DFT results

Formula, Symmetry, Case, expt., Functional, Remark, Result
polar orthorhombic (space group No. 29) HfO2 with Sn on 6.25% of cation sites and uncompensated V_O on 1.56% of the O sublattice, -, "zero stress, single Hf30Sn2O63 SQS, single domain, axis 1 ∥ long axis, axis 3 ∥ P (fluorite reference)", -, r²SCAN+rVV10, not checked against measurements, elastic modulus C11 372 GPa; elastic modulus C22 390 GPa; elastic modulus C33 388 GPa; elastic modulus C23 125 GPa; elastic modulus C13 103 GPa; elastic modulus C12 137 GPa
4H-SiC, P63mc, "Be on Si's site, in its lowest form at each charge", "SiC (6H, P63mc): defect level above the valence band = 600 meV (for Be, 300 to 1000 K, acceptor, second of two levels, Hall data)", HSE, not checked against measurements, (-/2-) level relative to the valence band maximum 1.18 eV; pressure coefficient of the (-1/-2) charge transition level with respect to the valence band edge -3 meV/GPa; rate of change with pressure of EC − ET for the (-1/-2) level 5 meV/GPa
bare amorphous InGaZnO4, -, "O atom (bonded to C, and to Zn of the surface; accepting an H bond from O) of intact adsorbed hexafluoroacetylacetone (enol), coverage 0.86 per nm²", -, r²SCAN on r²SCAN+rVV10 geometries, "one small patch, and a learned potential made the glass; at best metastable, as a reacted form is lower; a bond of the surface opens", ground-state QTAIM charge of O -1.22 e; atoms-in-molecules (AIM) charge on O with the core vacancy present and its charge counted -0.72 e; adsorbate's uptake of Bader electrons in response to core ionisation (overstates the charge transfer) 0.22
the gas-phase reaction InMe3(OMe2) → InMe3 + Me2O, -, -, -, ωB97M(2)//PBE0-D3(BJ), this method missed its lab check, ΔH_diss(298 K) of the bond 52.7 kJ mol⁻¹
the Σ13 (320)[001] symmetric tilt grain boundary in bcc Nb, -, -, -, RPBE, not checked against measurements, W_sep 3.21 J m-2
ScAl7N8, Cm, "Sb_Sc defect, ordered alloy", -, G0W0 from r²SCAN + r²SCAN relaxation energies, the host's gap may be too narrow; not converged with the cell's size; not checked against measurements, (0/-) level relative to the valence band maximum 5.16 eV
pair of neutral Ge and Ir atoms in vacuum, -, "lowest electronic state found, relative to the separated-atom limit", -, scalar-relativistic Hartree-Fock, "not checked against measurements; lacks spin-orbit coupling, which matters here", interaction potential at an internuclear distance of 1 Å 191.3 eV; interaction potential at an internuclear distance of 1.1 Å 121.7 eV; interaction potential at an internuclear distance of 1.2 Å 76.62 eV; interaction potential at an internuclear distance of 1.3 Å 48.02 eV; interaction potential at an internuclear distance of 1.4 Å 29.76 eV; interaction potential at an internuclear distance of 1.5 Å 18.14 eV
pair of neutral Tc and Rh atoms in vacuum, -, "lowest-energy state found, classical scattering from the repulsive branch, as a function of c.m. collision energy", -, scalar-relativistic PBE0, not checked against measurements, elastic momentum-transfer cross section Qm at 100 eV 4.44 Å²; elastic momentum-transfer cross section Qm at 300 eV 3.00 Å²; elastic momentum-transfer cross section Qm at 1000 eV 1.78 Å²; elastic momentum-transfer cross section Qm at 3000 eV 0.967 Å²
wurtzite GaN with 16.7% La on the cation sublattice, -, "film orientation (0001), -2% biaxial strain, Ga40La8N48 simulation cell, one quasi-random structure", -, r²SCAN+rVV10, -, "mean Z*⊥(Ga), perpendicular to c 2.66 e; mean Z*33 of Ga (3 ∥ c) 2.80 e; mean Z*⊥(La), perpendicular to c 3.91 e; mean Z*33 of La (3 ∥ c) 4.13 e; mean Z*⊥(N), perpendicular to c -2.87 e; mean Z*33 of N (3 ∥ c) -3.03 e"
wurtzite ZnO with 50% Mg on the cation sublattice, -, "film orientation (0001), -1% biaxial strain, Zn24Mg24O48 simulation cell, one quasi-random structure", -, r²SCAN+rVV10, not checked against measurements, open-circuit longitudinal sound velocity along the c axis 7.34 km s⁻¹
GaAs, F-43m, "in tension along [111], other stresses relaxed", -, r²SCAN, -, shortest Ga–As bond length at peak stress among bonds present in the unstrained crystal 2.47 Å; largest separation of initially neighbouring gallium and arsenic atoms at the highest stress reached 2.81 Å
a-HfO2 slab with 6.7 surface OH per nm², -, "reaction SiMe3(NHSiMe3) → SiMe3* + NHSiMe3* (SiMe3(NHSiMe3) = hexamethyldisilazane), in-plane cell area 1.19 nm²", -, r²SCAN+rVV10, one patch of a glass that a learned potential made, dTS(Si–O) of the bond formed in the reaction 1.77 Å; dTS(N–Hf) of the bond formed in the reaction 2.22 Å; dTS(Si–N) of the bond cleaved in the reaction 2.44 Å; lower limit on the imaginary-mode wavenumber at the TS 108 1/cm
gaseous MoCl(CO)4, -, name: tetracarbonylchloromolybdenum, -, B2GP-PLYP-D3(BJ)//ωB97X-D3(BJ), not checked against measurements, first vertical ionization energy 8.56 eV; EA (vertical) 3.31 eV; adiabatic electron affinity 3.71 eV; E(neutral) − E(anion) at the anion's equilibrium geometry 4.05 eV
S adatom on a freestanding GaS monolayer, -, -, -, rev-vdW-DF2, -, lowest-energy charge state for a mid-gap Fermi level 0.00 e
pair of neutral Pd and Te atoms in vacuum, -, "lowest state identified, atoms colliding head-on, vs. initial relative kinetic energy", -, scalar-relativistic r²SCAN, not checked against measurements, r_min(E = 1 eV) 1.897 Å; r_min(E = 3 eV) 1.826 Å; r_min(E = 10 eV) 1.674 Å; r_min(E = 30 eV) 1.476 Å; r_min(E = 100 eV) 1.221 Å; r_min(E = 300 eV) 0.974 Å
zinc-blende GeSi, F-43m, Zn on Si's site, -, r²SCAN with HSE06 band edges, -, (-/2-) level relative to the valence band maximum 0.48 eV; (-/2-) level's depth below the conduction band minimum 0.62 eV